Calculated properties

Crystal  Case  Functional  Remark  Result
SiH3SiH2 adsorbed on Si-terminated IrSi(011) (axes b < a < c) precovered with 4.4 PF3 per nm²  slab cell with a surface area of 1.57 nm²  RPBE//rev-vdW-DF2  the same calculation in rev-vdW-DF2 missed its lab check on clean surfaces; the surface itself rearranges; a bond is so stretched that an adsorbate may be little more than its pieces; an adsorbate has partly split  change in adsorption energy from the clean surface (positive if weaker) 2.48 eV
clean monoclinic HfO<sub>2</sub>(001) surface  F atom (in F3Si; bonded to Si; one of 2 alike) of reacted SiF4 (split into F3Si (on Hf and O) and F (on Hf)), coverage = 0.95/nm2  HSE06 ΔSCF on r²SCAN+rVV10 geometries  not checked against measurements; the surface is metastable, as it has a lower form; other products may be lower  core-level F 1s binding-energy shift (relative to F bonded to Si in gaseous SiF4) -1.39 eV
clean (001) surface of silicon with 2×1 periodicity  reaction H2S(g) → SH* + H* (dissociative adsorption) at facing atoms of two dimer rows (bare Si and bare Si), in-plane supercell area 2.36 nm²  HSE06-D3(BJ)//r²SCAN+rVV10  not checked against measurements  adsorption energy before reaction (negative if bound) -1.09 eV
adsorbed Fe monomer at a type-B step (triangular microfacet) on Cu(111)  -  transition-state theory on PBEsol with r²SCAN+rVV10's prefactor  the same calculation in r2SCAN+rVV10 missed its lab check on barriers  rate per path of descending the step by a hop (25 °C) 1.8 s⁻¹; rate per path of descending the step by a hop (100 °C) 510 s⁻¹; rate per path of descending the step by a hop (250 °C) 310000 s⁻¹; rate per path of descending the step by a hop (400 °C) 1.1e+07 s⁻¹
(101) surface of α-cristobalite SiO<sub>2</sub> with 4.9 Q³ silanols/nm²  band of the bend of OH bonded to Si (mixed with the bend of CH bonded to two C and Hf; Si-O stretch of OH bonded to Si; the lower in wavenumber of 2 such; one mode per cell) at the reacting site before the step O-Hf(C5H5)2Cl* + H2O → O-Hf(C5H5)2(OH)* + HCl (earlier: HfCp2Cl2 binds at O-H and loses Cl as HCl), 1.6 nm² per periodic cell  PBEsol  such values missed their lab check in r2SCAN+rVV10  harmonic wavenumber 866 cm-1
clean (111) surface of palladium  C atom (in CO; bonded to O, and to 3 Pd of the surface) of reacted Mo(CO)6 (split into C5MoO5 (on Pd) and CO (on Pd)), coverage = 0.95/nm2  RPBE ΔSCF on r²SCAN+rVV10 geometries  its lab check passed, but had no case like this; other products may be lower  core-level C 1s binding energy (from the Fermi level, calibrated to one measured line) 285.55 eV
gas-phase abstraction Ru(acac)2(CO)2 + CH3 → Ru(CH3C(O)CHC(CH2)O)(acac)(CO)2 + CH4  acac: acetylacetonate  ωB97X-D3(BJ)  -  Hirshfeld charge on the Ru in the first product 0.45 e; C-H distance (new bond in the second product) 1.10 Å; C-H Mayer bond order (new bond in the second product) 1.00; Hirshfeld charge on the C in the second product -0.17 e
dissociation of adsorbed H<sub>2</sub>O<sub>2</sub> into 2 adsorbed OH on Mo(110) at an O precoverage of 10.7 nm⁻²  slab cell with a surface area of 1.12 nm²  harmonic transition-state theory on optB88-vdW//rev-vdW-DF2  the same calculation in rev-vdW-DF2 missed its lab check on clean surfaces' barriers; the layer has a lower arrangement that the search missed; any barrier to entering the layer is left out; no saddle, as the path falls straight to the products  log10 of the reaction probability per collision from the gas (300 °C, if the layer doesn't block it) 0.0
anosovite-type Ta<sub>3</sub>N<sub>5</sub>  K interstitial  HSE06 + a hydrogenic model with r²SCAN's band mass  a lower state may be missing; this method missed its lab check  transition level above valence band (+1/0) 2.27 eV; transition level below conduction band (+1/0) 0.00 eV
wurtzite (B4) ZnO with a bare (10-10) surface  N atom (in C2H6N; bonded to 2 C, and to 2 Zn of the surface) of the adsorbed product of the step SiH(NMe2)3 → SiH(NMe2)2* + NMe2*, coverage = 0.75/nm2  r²SCAN on r²SCAN+rVV10 geometries  the product may have lower forms  Bader charge of N (ground state) -1.21 e; Bader charge of N (with the core hole, counting its charge) -1.18 e; adsorbate's gain of Bader electrons with the core hole (which overstates the charge transfer) 0.37
HF-assisted H<sub>2</sub>O<sub>2</sub> oxidation of the Si-Si bond of the Si model cluster SiF<sub>3</sub>-SiH<sub>3</sub> in aqueous solution  +3 explicit H2O, [preassociated etchant] = 1 M, stepwise oxidation  ωB97M-V/SMD//B3LYP-D4  this method missed its lab check; the change with temperature is unreliable  Gibbs energy barrier at 80 °C (largest rise from the reactants or any minimum reached first) 75.5 kJ/mol; log10 of the Eyring rate per bond in s⁻¹ (80 °C, 1 mol/L of preassociated etchant) 1.7
fluorine-terminated rutile SnO<sub>2</sub>(110) at 9.3 F nm⁻²  reaction Sn(C2H5)4* → Sn vacancy + Sn(C2H5)4(g) at a top Sn atom (originally bonded to 5 O and 1 F), 1.29 nm² slab cell  rev-vdW-DF2//r²SCAN+rVV10  not checked against measurements; a state may be metastable; sensitive to the slab's thickness  desorption energy of the etch product 0.96 eV
scission of the Si-N bond of Si(NH<sub>2</sub>)<sub>3</sub>-NH<sub>2</sub> (a Si3N4 model cluster) by OH⁻ in aqueous solution  2 additional explicit water molecules, 1 M etchant, associative mechanism  LC-ωPBE-D3(BJ)/SMD//B3LYP-D4  this method missed its lab check  Gibbs energy of the reactant complex relative to the separated reactants (25 °C) 27.8 kJ/mol; Gibbs energy of the first transition state relative to the separated reactants (Si-O forms and H transfer, 25 °C) 79.0 kJ/mol; Gibbs energy of the first intermediate relative to the separated reactants (adduct, 25 °C) 46.2 kJ/mol; Gibbs energy of the second intermediate relative to the separated reactants (adduct, 25 °C) 29.5 kJ/mol; Gibbs energy of the third transition state relative to the separated reactants (Si-N breaks, 25 °C) 38.6 kJ/mol; Gibbs energy of the product complex relative to the separated reactants (25 °C) -24.5 kJ/mol
MoI<sub>4</sub> + N<sub>2</sub>H<sub>4</sub> → Mo(NH<sub>2</sub>)<sub>2</sub>I<sub>4</sub> (gas phase, oxidative addition)  -  PBE0-D3(BJ)//ωB97X-D3(BJ)  the same calculation in ωB97M-V missed its lab check on transition metals' reaction enthalpies  reaction enthalpy at 298 K -45.6 kJ/mol
the reaction CH2CH* + O* → C2H2* + OH* on Rh(100)  -  rev-vdW-DF2  not checked against measurements  reaction energy (each species adsorbed separately) -0.63 eV
amorphous Ru<sub>46</sub>W<sub>28</sub>N<sub>26</sub> with one added P atom  inserted into the largest voids, then relaxed, average over sites  r²SCAN  a learned potential made the glass  Bader charge of P (at rest) 0.13 e; Bader volume of P (at rest) 12.9 Å³; magnetic moment of P (at rest) 0 μB; distance from P to its nearest atom (at rest) 2.08 Å